Calculated properties

With optB88-vdW//rev-vdW-DF2, we obtain for the reaction HCOO* → CO2* + H* on Ir(100) (remark: not checked against measurements) a surface reaction energy ΔE, each adsorbate in its own cell of 0.20 eV. Calculations on a substitutional Ir atom in α-germanium (in the q = -1 charge state) with DFT (PBEsol) (remark: rough, as its electronic state depends on the k-points; the host's gap nearly or wholly closes in this functional; the force constants are rough; sensitive to a small gap between the defect's levels) yield an on-site IFC of Ir (softest axis) of 16.3 eV/Å², an Ir self-force constant in the principal direction of intermediate stiffness of 16.3 eV/Å² and a maximum principal value of the onsite force-constant tensor Φ_ii of the iridium atom of 21.1 eV/Å².